Computed values

We ran r²SCAN+rVV10//rev-vdW-DF2 on Si$_3$H$_8$* → SiH$_3$SiHSiH$_3$* + H* on Co/Si-terminated CoSi(100) with 3.4 preadsorbed CO per nm² (slab cell with a surface area of 1.17 nm²) (remark: the same calculation in rev-vdW-DF2 missed its lab check on clean surfaces' barriers; an adsorbate has partly split; the barrier may be too low, as DFT didn't follow the whole path; the slab's lower magnetic state isn't used) and found that its activation barrier for the back reaction starting from separately adsorbed products is 1.30 eV.

When CH$_3$CH$_2$OH* → CH$_3$CHOH* + H* on Ru(0001) precovered with 9.8 CO/nm² (slab cell with a surface area of 1.02 nm²) is calculated with r²SCAN+rVV10//rev-vdW-DF2 (remark: the same calculation in rev-vdW-DF2 missed its lab check on clean surfaces' barriers; includes a transfer of charge that depends on the cell, and is probably overstated; the barrier may be too high, as the path starts above the reactants' lowest state), the activation barrier for the back reaction starting from separately adsorbed products is 0.97 eV.

We ran r²SCAN+rVV10//rev-vdW-DF2 on bond cleavage in SiH$_4$* to yield SiH$_3$* and H* on Ir(211) with an acetylacetonate adlayer of 1.6 ligands nm⁻² (1.82 nm² cell, acac: acetylacetonate) (remark: the same calculation in rev-vdW-DF2 missed its lab check on clean surfaces' barriers; a bond is so stretched that an adsorbate may be little more than its pieces; the layer rearranges into a higher form than its reference, and a lower one may exist; an adsorbed state may be short-lived; the layer has a lower arrangement that the search missed; counts from the reactant's rearranged layer; the search may have missed a lower arrangement of the layer; the saddle is mainly another motion than the bond's breaking; further bonds break past the saddle) and found that its activation barrier for the back reaction starting from separately adsorbed products is 3.37 eV.

We ran r²SCAN+rVV10//rev-vdW-DF2 on cleavage of SiHCl$_3$* into SiHCl$_2$* + Cl* on a Mo$_3$Si(110) slab terminated by Si and pre-covered by 3.7 N(CH$_3$)$_2$ per nm² (slab cell with a surface area of 1.35 nm²) (remark: the same calculation in rev-vdW-DF2 missed its lab check on clean surfaces' barriers; the layer rearranges into a higher form than its reference, and a lower one may exist; the barrier may be too high, as the path starts above the reactants' lowest state; the search may have missed a lower arrangement of the layer; a lower path may have been missed; DFT didn't follow the whole path) and found that its activation barrier for the back reaction starting from separately adsorbed products is 2.03 eV.

We ran r²SCAN+rVV10//rev-vdW-DF2 on Si$_3$H$_8$* + F* → SiH$_3$SiH$_2$SiH$_2$* + HF* on Si-terminated tetragonal MoSi$_2$(112) at a precoverage of 14.5 F/nm² (slab cell with a surface area of 1.24 nm²) (remark: the same calculation in rev-vdW-DF2 missed its lab check on clean surfaces' barriers; the surface itself rearranges; an adsorbed state may be short-lived; the layer rearranges into a higher form than its reference, and a lower one may exist; the layer has a lower arrangement that the search missed; the barrier may be far too high, as the path may not begin at the reactant's lowest pose; may include a further rebuilding of the surface) and found that its activation barrier for the back reaction starting from separately adsorbed products is 2.40 eV.

We ran RPBE//rev-vdW-DF2 on the reaction CH3CH2OH* → CH2CH2OH* + H* on Mo(110) precovered with 10.7 O per nm² (1.12 nm² cell) (remark: the layer rearranges into a lower form than its reference; the layer has a lower arrangement that the search missed; the layer rearranges into a higher form than its reference, and a lower one may exist) and found that its activation barrier for the back reaction starting from separately adsorbed products is 0.79 eV.

When the reaction Si2H6* → 2 SiH3* on Ni-terminated δ-Ni2Si(100) (axes b < a < c) precovered with 13.4 Si per nm² (1.05 nm² cell) is calculated with r²SCAN+rVV10//rev-vdW-DF2 (remark: the same calculation in rev-vdW-DF2 missed its lab check on clean surfaces' barriers; the surface itself rearranges), the activation barrier for the back reaction starting from separately adsorbed products is 3.26 eV.

When SiH$_2$I$_2$* → SiH$_2$I* + I* on Si-terminated PtSi(011) (b < a < c) with 5.1 F nm⁻² preadsorbed (slab cell with a surface area of 1.58 nm²) is calculated with r²SCAN+rVV10//rev-vdW-DF2 (remark: the same calculation in rev-vdW-DF2 missed its lab check on clean surfaces' barriers; the barrier may be too high, as the path starts above the reactants' lowest state; the surface itself rearranges; the layer rearranges into a higher form than its reference, and a lower one may exist), the activation barrier for the back reaction starting from separately adsorbed products is 1.20 eV and the E$_{TS}$ − E(gas-phase reactant) is 0.65 eV.